DFT results

| crystal | space group | expt. | functional | remark | enthalpy of formation [eV atom⁻¹] |
|---|---|---|---|---|---|
| SrIr3B2 | P6/mmm | - | optB88-vdW | - | -0.5 |
| hexagonal TiB2 | - | formation enthalpy = -324.1 kJ/mol (hexagonal) | PBEsol | - | -1.1 |
| ScAgAu | I4mm | - | PBEsol | - | -0.6 |
| Cr2CuRuNi2Ga2 | C222 | - | PET-OMat-S (machine-learned potential) | not the ground state | -0.1 |
| Sr2AuSb | P4/mmm | - | GAM | - | -0.6 |
| Ru2CoAl3 | Cmmm | - | LDA | - | -0.6 |
| HfRh4Zn2Si | P4/mmm | - | SCAN | - | -0.9 |
| Ti2V2C3 | I4/mmm | - | vdW-DF-cx | - | -0.7 |
| Ga3AlP3Sb | R3m | - | GAM | - | -0.1 |
| CaZn2Cu4 | I4/mmm | - | HSE06 | doubtful: it includes the strain energy of another functional's geometry | -0.1 |
| Ca2SrHf2O7 | I4/mmm | - | r2SCAN | - | -3.5 |
| Cd2BiSbO6 | R-3 | - | SCAN+rVV10 | - | -1.4 |
| Mo2Co3Ni | P-6m2 | - | LDA | doubtful: it includes the strain energy of another functional's geometry | 0.2 |
| Li2Mg2SbBi | P4mm | - | PBEsol | - | -0.4 |
| Al2TeS2 | Cc | - | vdW-DF-cx | doubtful: it includes the strain energy of another functional's geometry | -0.9 |
| CoNiZn2 | P4/mmm | - | PBEsol | - | -0.1 |